{"compound": "rhombohedral BaRh2Zn", "space_group": "No. 160", "system": "neutral H interstitial defect, supercell of 32 atoms", "method": "DFT-HSE06", "average DOS within approximately ±0.4 eV of the Fermi level [states/eV per atom]": 0.415}
{"compound": "tetragonal NiAu2In", "space_group": "No. 123", "method": "r2SCAN+rVV10", "average DOS within approximately ±0.4 eV of the Fermi level [states/eV per atom]": 0.443}
{"compound": "rhombohedral Y7RuI12", "space_group": "No. 148", "system": "Y-site Lu (6-fold site), substitution level 1/14", "method": "rMS-RPBEl", "average DOS within approximately ±0.4 eV of the Fermi level [states/eV per atom]": 0.408, "spin polarization ratio near the Fermi energy [%]": -17.72, "total spin moment per cell [Bohr magnetons]": 1.981, "highest spin magnetic moment among all atomic sites [Bohr magnetons]": 0.094}
{"compound": "CaCu5-type YbNi5", "system": "Ni-site Fe (8-fold site), substitution level 1/30", "method": "SOGGA", "remark": "4f moments left out", "average DOS within approximately ±0.4 eV of the Fermi level [states/eV per atom]": 1.398, "spin polarization ratio near the Fermi energy [%]": -37.39, "total spin moment per cell [Bohr magnetons]": 15, "highest spin magnetic moment among all atomic sites [Bohr magnetons]": 2.684}
{"compound": "MnFe11Pt2Pd2", "space_group": "Amm2", "system": "neutral Mn-on-Pd antisite, 32-atom cell", "method": "optPBE-vdW", "remark": "doubtful", "average DOS within approximately ±0.4 eV of the Fermi level [states/eV per atom]": 1.237, "spin polarization ratio near the Fermi energy [%]": -26.75, "total spin moment per cell [Bohr magnetons]": 60.34, "highest spin magnetic moment among all atomic sites [Bohr magnetons]": 3.201}
{"compound": "trigonal CoS (cobalt(II) sulfide)", "space_group": "No. 164", "system": "Co-site Fe, substitution level 1/18", "method": "DFT-PBEsol", "average DOS within approximately ±0.4 eV of the Fermi level [states/eV per atom]": 0.786}
{"compound": "trigonal Cr2WMoN4", "space_group": "No. 156", "system": "N-site F (site 3 of 8), 4.17% F substitution", "method": "TM", "average DOS within approximately ±0.4 eV of the Fermi level [states/eV per atom]": 0.599}
{"compound": "trigonal Hf4SSe6Te", "space_group": "No. 156", "system": "neutral vacant Se site (site 5 of 6), supercell of 36 atoms", "method": "optB88-vdW", "average DOS within approximately ±0.4 eV of the Fermi level [states/eV per atom]": 0.345}
{"compound": "cubic Ti6InBi", "space_group": "No. 200", "method": "DFT (LDA)", "average DOS within approximately ±0.4 eV of the Fermi level [states/eV per atom]": 1.533}
{"compound": "orthorhombic HfAu5Ag2", "space_group": "No. 69", "method": "DFT-PBEsol", "average DOS within approximately ±0.4 eV of the Fermi level [states/eV per atom]": 0.339}
{"compound": "orthorhombic MgZr2N3", "space_group": "No. 62", "system": "Mg-site Sn, substitution level 1/8", "method": "DFT-PBEsol", "average DOS within approximately ±0.4 eV of the Fermi level [states/eV per atom]": 0.180}
{"compound": "orthorhombic MnFeGa12", "space_group": "No. 38", "system": "Ga-site Zn (next to 1 Fe and 10 Ga), substitution level 1/24", "method": "DFT-PBEsol", "remark": "doubtful: the cells may differ in a second way, such as a distortion that only some of them made, so their differences needn't come from the stated change", "average DOS within approximately ±0.4 eV of the Fermi level [states/eV per atom]": 0.344}
{"compound": "MoPt9Cu2", "space_group": "P4/mmm", "system": "neutral Pt vacancy (site 1 of 4), 48-atom cell", "method": "r2SCAN+D3(BJ)", "average DOS within approximately ±0.4 eV of the Fermi level [states/eV per atom]": 0.905}
{"compound": "Mo4Cr3", "space_group": "Cmmm", "system": "Pb substituting for Mo (14-fold site), 1 in 16", "method": "vdW-DF-cx", "average DOS within approximately ±0.4 eV of the Fermi level [states/eV per atom]": 0.972}
{"compound": "cubic KLaTa2O6", "space_group": "No. 225", "system": "K-site Sr, substitution level 1/4", "method": "DFT-PBEsol", "average DOS within approximately ±0.4 eV of the Fermi level [states/eV per atom]": 0.308}
{"compound": "RuN2", "space_group": "Pnnm", "system": "F substituting for N, 1 in 16", "method": "DFT-r2SCAN", "average DOS within approximately ±0.4 eV of the Fermi level [states/eV per atom]": 0.364}
{"compound": "WAlO4", "space_group": "Cmmm", "system": "In substituting for W, 1 in 4", "method": "DFT-PBEsol", "remark": "doubtful: a missing or small moment may come from starting with too little spin, or none", "average DOS within approximately ±0.4 eV of the Fermi level [states/eV per atom]": 0.127}
{"compound": "orthorhombic MgScTiS4", "space_group": "No. 74", "method": "DFT (LDA)", "average DOS within approximately ±0.4 eV of the Fermi level [states/eV per atom]": 0.508, "spin polarization ratio near the Fermi energy [%]": 49.23, "highest spin magnetic moment among all atomic sites [Bohr magnetons]": 0.777}
{"compound": "In2AlTe4", "space_group": "I-42m", "method": "optB86b-vdW", "average DOS within approximately ±0.4 eV of the Fermi level [states/eV per atom]": 0.329}
{"compound": "trigonal PdPtGe", "space_group": "No. 157", "system": "neutral Pt antisite on the Ge site (next to 3 Pd and 6 Pt), supercell of 27 atoms", "method": "DFT-r2SCAN", "average DOS within approximately ±0.4 eV of the Fermi level [states/eV per atom]": 0.452}
{"compound": "trigonal Ti8Al2C3N3", "space_group": "No. 156", "system": "N-site O (site 2 of 3), 11.1% O substitution", "method": "MS-PBEl", "average DOS within approximately ±0.4 eV of the Fermi level [states/eV per atom]": 0.397}
{"compound": "monoclinic AgAuTe", "space_group": "No. 12", "system": "Ag-site Ca, substitution level 1/8", "method": "DFT-r2SCAN", "average DOS within approximately ±0.4 eV of the Fermi level [states/eV per atom]": 0.084}
{"compound": "tetragonal LaZnSi", "space_group": "No. 109", "method": "r2SCAN+D3(BJ)", "average DOS within approximately ±0.4 eV of the Fermi level [states/eV per atom]": 0.588}
{"compound": "tetragonal TaIr3Al2", "space_group": "No. 123", "system": "neutral vacant Ir site (13-fold site), supercell of 24 atoms", "method": "DFT (LDA)", "average DOS within approximately ±0.4 eV of the Fermi level [states/eV per atom]": 0.348}